First-principles data

| Compound | Case | Functional | Remark | Result |
|---|---|---|---|---|
| Cu$_2$O(100) surface bearing 5.6 bridging OH groups per nm², representing the native oxide of copper | reaction O-H* + hexyne → O-(hexyne·H)* (hexyne = 3-hexyne), 1.43 nm² surface unit cell, gas-phase pressure of 10 Pa | transition-state theory on r2SCAN+rVV10 | this method missed its lab check on sticking probabilities; a lower path may exist | common logarithm of the net per-site reaction rate in s⁻¹ at 150 °C, competition from other reactions ignored -6.9; common logarithm of the net per-site reaction rate in s⁻¹ at 250 °C, competition from other reactions ignored -5.9; common logarithm of the net per-site reaction rate in s⁻¹ at 350 °C, competition from other reactions ignored -5.1; common logarithm of the net per-site reaction rate in s⁻¹ at 450 °C, competition from other reactions ignored -4.6 |
| reaction CO2* → CO* + O* on Si-terminated CoSi2(111) precovered with 3.6 CO per nm² | in-plane cell area 1.12 nm² | harmonic transition-state theory on r2SCAN+rVV10//rev-vdW-DF2 | the same calculation in rev-vdW-DF2 missed its lab check on clean surfaces' barriers; any barrier to entering the layer is left out | decadic logarithm of the reactive sticking coefficient at 300 °C in the absence of blocking by the layer -1.4 |
| gaseous SiF(OMe)⁺ | doublet, cation of: fluoro(methoxo)silicon | ωB97X-D3(BJ) | - | d(Si–F) 1.550 angstrom; d(Si–O) 1.549 angstrom; F–Si–O angle 119 deg |
| α-Ga$_2$O$_3$ | Ge$_\text{Ga}$, q = +1, defect density 1×10²⁰ cm⁻³, without phonon-carrier scattering, orientational average | r2SCAN + T-matrix and Boltzmann transport | this method missed its lab check on dopants that give free carriers; the defect's scattering is probably a little low | lattice thermal conductivity κ$_L$ at 300 K including only the force-constant perturbation of the defect 16.1 W/mK |
| SnCl4 adsorbed on bare Ir(111) | coverage 0.98 per nm², intact | r2SCAN+rVV10 | partly dissociated, with a bond stretched by over 18%; at best metastable, as a reacted form is lower in r2SCAN+rVV10 | net Bader charge of the adsorbate -0.81 e; ΔWF on adsorption -0.07 eV |
| amorphous Ta$_2$O$_5$ with 4.7 OH/nm² | reaction SiMe2(NMe2)2 → SiMe2(NMe2)* + NMe2* (SiMe2(NMe2)2 = bis(dimethylamino)dimethylsilane), A = 1.27 nm² per cell | r2SCAN+rVV10 | one patch of a glass that a learned potential made; the slab has a lower form | product-state length of the newly formed Si–O bond 1.73 angstrom; product-state length of the newly formed N–Ta bond 1.98 angstrom |
| (111) surface of silicon with every outermost atom terminated by a single hydrogen atom | etch step (*Si)SiH2Cl + HCl(g) → *SiH + SiH2Cl2(g) (HCl breaking the last Si-Si back bond), simulation cell of 1.15 nm² | r2SCAN+rVV10 | its k-points omit Γ, so the gap may be too wide | calculated electronic gap of the starting thin slab model, counting surface states 1.43 eV; calculated thin-slab energy gap at the reaction saddle point, taking surface states into account 1.43 eV; calculated electronic gap of the thin product slab (surface states included, no gas-phase products present) 1.43 eV |
| N vacancy near the interface of Si$_3$N$_4$ on polar GaN surfaces | 5.5 Å deep in a-Si$_3$N$_4$ on Ga-face GaN (0001), interface 1, 3 Si neighbours | r²SCAN | one site in one model; includes a wider rearrangement of the stack; the defect moves or rebonds away from this site; not converged with the cell's size; the same calculation in HSE06 missed its lab check | thermodynamic charge transition level ε(+1/-1) referenced to the GaN valence band maximum 1.86 eV |
| transition state in the aqueous cleavage of the Ge-H bond of Ge(SiH3)2F-H (a cluster model of SiGe) by HF2⁻ | 3 further explicit waters, etchant at 1 mol/L, direct path with no adduct; at this point: 2 Ge-F bonds form, Ge-H breaks and H transfer | ωB97M-V/SMD//B3LYP-D4 | - | Wiberg bond index of the Ge–H bond to the leaving group 0.41; IAO charge on the central Ge atom 0.77 e; leaving H atom charge (IAO) -0.26 e |
| amorphous SiO$_2$ with 4.1 OH/nm² | MoCl5 adsorbed on a full inhibitor layer of trimethoxy(phenyl)silane (bound by SiPh(OMe)3 + H* → SiC8H11O2* + CH4O; 2.1 per nm²), A = 1.45 nm² per cell | transition-state theory on rev-vdW-DF2//r2SCAN+rVV10 | not checked against measurements; one patch of a glass that a learned potential made; the slab has a lower form; with estimated vibrations | base-10 logarithm of the rate constant for desorption of the intact molecule in s⁻¹ at 250 °C 12.4 |
| Nb single atom on suspended monolayer h-BN with a single V_N defect | - | HSE06+rVV10 on r2SCAN+rVV10 geometries | not checked against measurements; a trap on the path costs more to leave | E$_a$ for penetration of the sheet from above, from the landing site 2.86 eV; crossing barrier from the lower face to the upper face, with the landed adatom as initial state 2.85 eV |
| bare (001) face of TiSi$_2$ in the C54 structure versus a-SiO$_2$ with an areal OH density of 4.1 nm⁻² | initial uptake of MoCl5 after the inhibitor acetylacetone (enol) (100 Pa; a layer with a one-molecule gap in each cell wherever it stays), P$_{prec}$ = 10 Pa | transition-state theory on rev-vdW-DF2//r2SCAN+rVV10 (no better than guessing on published processes) | this method missed its lab check on sticking probabilities; first steps on ideal surfaces, not a film's selectivity; one patch of a glass that a learned potential made; the slab has a lower form; this approach missed its lab check on selectivity; uptake on SiO2 may be too low; uptake on TiSi2(001) may be too high | decades of uptake selectivity, TiSi$_2$(001) over SiO$_2$, at 250 °C 2.0; decades of uptake selectivity, TiSi$_2$(001) over SiO$_2$, at 400 °C 2.5; decades of uptake selectivity, TiSi$_2$(001) over SiO$_2$, at 550 °C 2.8 |
| Al$_2$O$_3$/SiO$_2$ bilayer on (001) silicon | Si atom (bonded to 3 Si at 2.37 to 2.38 Å; 0.0 Å from the defect's centre; 0.3 Å into the Si from the Si/SiO2 interface at the channel's lower face) at a Si dangling bond (backed by three Si) (charge -1; 0.3 Å into the Si from the Si/SiO2 interface at the channel's lower face) in a stack | HSE | one small model of the interface | silicon partial atomic charge (IAO scheme, ground state) -0.32 e |
| B-doped 3C-SiC (F-43m) with 3.12% of the Si sites substituted (1.5×10²¹ cm⁻³) | periodically doped with neutral impurities, r2SCAN cell parameters from before doping, excluding SOC | HSE06 on r2SCAN geometries | not checked against measurements | Fermi level position below the valence band maximum of the undoped host at the same hole concentration with a jellium background 0.173 eV |
| N adatom on the Si-terminated (10$\bar{1}$2) surface of TaSi$_2$ | - | RPBE//rev-vdW-DF2 | the same calculation in rev-vdW-DF2 missed its lab check; the surface itself rearranges | formation energy relative to NH$_3$(g) and H$_2$(g) -0.08 eV |
| melt-quenched amorphous InGaZnO$_4$ (quench rate 3 K/ps) | In atom (bonded to 6 O; 3.29 Å from the defect) at interstitial H (charge +1; as a hydroxyl; nearest metals Zn at 2.4 Å, Zn at 2.5 Å, In at 2.6 Å, Ga at 2.9 Å and In at 3.0 Å) | HSE06 on r2SCAN geometries | such values missed their lab check, which had only other elements; a learned potential made the glass; includes a lasting rearrangement of the glass | C_Q(¹¹⁵In) 133 MHz |
| Hf-N scission by HF$_2$⁻ at an oxidized Hf nitride surface (aqueous, cluster model Hf(OH)$_3$-NHHf(OH)$_3$) | plus 3 explicit H2O, etchant conc. 1 M, route beginning with attachment of the incoming group to the metal | r2SCAN-D4/SMD//B3LYP-D4 | this method missed its lab check; the metal has fewer neighbors than in many solids, so may react far more easily than its film; the metal may hold too few waters; ωB97M-V's barriers on metals are below measured ones; forms with a further bridge, which can be much lower, were left out | free energy of activation ΔG$_{act}$ (25 °C, max. rise from reactants or any prior minimum, even off-path) 89.0 kJ mol⁻¹; per-bond log10 TST rate (rate in s⁻¹) for 1 M etchant at T = 25 °C -2.8 |
| reaction Mo(N(CH3)2)(NH3)* → Mo(HN(CH3)2)(NH2)* on Mo/N-terminated β-Mo2N(001) | - | optB88-vdW//rev-vdW-DF2 | the same calculation in rev-vdW-DF2 missed its lab check | E$_a$ from the adsorbed reactant 1.51 eV |
| otherwise unpassivated GaN(10$\bar{1}$0) surface | reaction AlCl3(g) + NH2* → NH(AlCl2)* + HCl(g) (exchange with a surface group; the two bonds swap partners) at a surface Ga atom, with an H-terminated N neighbour, 1.32 nm² supercell | HSE06-D3(BJ)//r2SCAN+rVV10 | not checked against measurements | adsorption energy prior to reaction, negative for binding -3.32 eV; net reaction energy including product desorption, from separated reactants to separated products -1.57 eV |
| the second intermediate in the aqueous cleavage of the Si-N bond of SiF3-N(SiH3)2 (a cluster model of silicon nitride) by NH2OH (by its O) | 3 further explicit waters, etchant at 1 mol/L, associative path; at this point: adduct | ωB97M-V/SMD//B3LYP-D4 | - | Wiberg bond index of the Si–N bond to the leaving group 0.43; IAO charge on the central Si atom 2.00 e; leaving N atom charge (IAO) -1.11 e; Wiberg index of the Si–O bond just formed 0.73 |
| free-standing monolayer 1H-MoS$_2$ at 2% biaxial tension with two S vacancies, one in each face and as close as possible, plus one adsorbed Au atom | - | r2SCAN+rVV10 | this method missed its lab check; the top is a crossing of two electronic states | transition-state energy for penetration relative to the free atom -1.33 eV; relative energy of the pass-through transition state (zero: Au atom in its bulk) 2.49 eV; energy relative to an adatom on the pristine sheet at the transition state for passing through -0.27 eV |
| CO2 adsorbed on bare Co(0001) | coverage 1.19 per nm², intact | vdW-DF2 | the same calculation in r2SCAN+rVV10 missed its lab check | adsorption energy E$_{ads}$ (negative = exothermic) -0.16 eV |
| an intermediate of the gas-phase ligand exchange Hf(N(CH3)2)4 + AlH3 → HfH(N(CH3)2)3 + AlH2(N(CH3)2) | singlet, with both the old and the new bonds | r2SCAN-D4//ωB97X-D3(BJ) | not checked against measurements | ΔH_298 with respect to the isolated reactants -169.0 kJ mol⁻¹ |
| Ce:HfO$_2$ in the non-polar Pbcn phase, 6.25% Ce on cation sites | coherent with the (001) plane of the polar phase at +2% biaxial strain, in its own most stable orientation, one SQS supercell (Hf$_{30}$Ce$_2$O$_{64}$) | r2SCAN+rVV10 | - | volume per cation 38.09 Å^3; in-plane film stress, averaged over the two in-plane directions (tensile > 0) 11.4 GPa |